r²SCAN+rVV10 run on N,N'-di-tert-butylacetamidine adsorbed on α-cristobalite SiO2(101) with 4.9 single silanols per nm², undissociated, 0.61 molecules/nm² finished: surface preparation energy (distortion to the adsorption geometry) = 0.45 eV, deformation energy of the adsorbate = 0.23 eV, interaction energy of the strained adsorbate and surface in the distortion/interaction analysis = -1.90 eV, nonlocal correlation contribution to the adsorption energy (dispersion) = -0.49 eV
r²SCAN+rVV10 run on atomic F adsorbed on amorphous HfO2 with 6.7 F per nm², coverage 0.84 per nm² (remark: one small patch, and a learned potential made the glass; the surface is metastable, as it has a lower form) finished: surface preparation energy (distortion to the adsorption geometry) = 2.00 eV, interaction energy of the strained adsorbate and surface in the distortion/interaction analysis = -4.91 eV, nonlocal correlation contribution to the adsorption energy (dispersion) = -0.06 eV, ΔZPE_ads = 0.05 eV, ω_max of the adsorbate (harmonic) = 565 1/cm
r²SCAN+rVV10 run on VO(OiPr)3 adsorbed on hydroxylated α-Al2O3(0001), with 15.3 bridging OH per nm², undissociated, 0.73 molecules/nm² finished: surface preparation energy (distortion to the adsorption geometry) = 0.12 eV, deformation energy of the adsorbate = 0.21 eV, interaction energy of the strained adsorbate and surface in the distortion/interaction analysis = -1.87 eV, nonlocal correlation contribution to the adsorption energy (dispersion) = -0.82 eV
r²SCAN+rVV10 run on tricarbonyl(2,3-dimethylbutadiene)ruthenium adsorbed on TiN(111), with a full layer of O in the places of the next N, undissociated, 1.08 molecules/nm² (remark: an idealized termination) finished: surface preparation energy (distortion to the adsorption geometry) = 0.01 eV, deformation energy of the adsorbate = 0.01 eV, interaction energy of the strained adsorbate and surface in the distortion/interaction analysis = -0.63 eV, nonlocal correlation contribution to the adsorption energy (dispersion) = -0.53 eV
r²SCAN+rVV10 run on MgCp2 adsorbed on Si(111), with one H on each top Si atom, undissociated, 0.87 molecules/nm² finished: surface preparation energy (distortion to the adsorption geometry) = 0.00 eV, deformation energy of the adsorbate = 0.00 eV, interaction energy of the strained adsorbate and surface in the distortion/interaction analysis = -0.35 eV, nonlocal correlation contribution to the adsorption energy (dispersion) = -0.31 eV
r²SCAN+rVV10 run on SiH2(NHtBu)2 adsorbed on amorphous Si3N4 with 4.3 NH2 and 4.3 NH per nm², coverage 0.43 per nm², intact (remark: one small patch, and a learned potential made the glass; the surface is metastable, as it has a lower form) finished: surface preparation energy (distortion to the adsorption geometry) = 0.02 eV, deformation energy of the adsorbate = 0.03 eV, interaction energy of the strained adsorbate and surface in the distortion/interaction analysis = -0.98 eV, nonlocal correlation contribution to the adsorption energy (dispersion) = -0.61 eV